At the r2SCAN with HSE06 band edges level, a tantalum-for-aluminum substitution in ordered Ga0.125Al0.875N [Cm, no. 8] (ordered-alloy cell, site 4b, N coordination number 4, mean interatomic distance to these N atoms 1.89 Å) (remark: such peaks were too low in GaN) shows an emission peak if radiative (hole capture at charge +1) of 2.60 eV. According to r2SCAN+rVV10 with HSE06 band edges, cobalt at an interstitial site in molybdenite (MoS2) [P63/mmc, no. 194] (remark: a lower state may be missing; such peaks were too low in GaN) has an emission peak if radiative (hole capture at charge -1) of 0.78 eV. According to r2SCAN with HSE06 band edges, a silver-for-silicon substitution in α-quartz O2Si (remark: an unsure finite-size correction; such peaks were too low in GaN) has an emission peak if radiative (hole capture at charge -2) of 3.82 eV. According to r2SCAN with HSE06 band edges + a polaron self-interaction correction, B on Hf's site in HfSiO4 [I41/amd] (remark: such peaks were too low in GaN; this method missed its lab check on levels) has an emission peak if radiative (electron capture at charge 0) of 4.04 eV.